DFT results

With r²SCAN ΔSCF on HSE06 geometries, we obtain for a Si atom (bonded to 2 Ge at 2.40 Å and 1 Si at 2.40 Å; 0.0 Å from the defect's centre; 0.3 Å into the Si0.75Ge0.25 from the Si0.75Ge0.25/SiO2 interface at the channel's lower face) at a Si dangling bond (backed by two Ge and one Si) (charge -1; 0.3 Å into the Si0.75Ge0.25 from the Si0.75Ge0.25/SiO2 interface at the channel's lower face) in a stack of Si0.75Ge0.25(001) channel strained to Si with HfO2/SiO2 as gate dielectric (remark: atoms' shifts narrowly missed their lab check; one small model of the interface; the alloy is an ordered stand-in; the frozen core made Si's shifts 12% too large in test molecules) a core-level Si 2p binding-energy shift (relative to the mean line inside the Si0.75Ge0.25 without the defect) of -1.33 eV.
Calculations on a Si atom (bonded to 4 O at 1.57 to 1.77 Å; 2.1 Å from the defect's centre; 5.9 Å into the amorphous SiO2 from the interface) at an O vacancy (charge +2; 4.4 Å into the amorphous SiO2 from the interface) in a stack of amorphous SiO2 on an amorphous InGaZnO4 substrate (structural model 2) with HSE06 ΔSCF (remark: atoms' shifts narrowly missed their lab check; one small model of the interface; not converged with the cell's size; the frozen core made Si's shifts 12% too large in test molecules) yield a core-level Si 2p binding-energy shift (relative to the mean line inside the amorphous SiO2 without the defect) of 2.43 eV.